Formula & Space group & Functional & Calculated band gap [eV] \\
\hline
Ga3In3Sb2P4 & Cm & r2SCAN+SOC & 0.36 \\
GaAlBaO4 & Cc & AM05 & 3.70 \\
NbSi4C5 & I-4m2 & GFN1-xTB (tight binding) & 0.00 \\
CuNiRuTa & Pmmm & LAK & 0.00 \\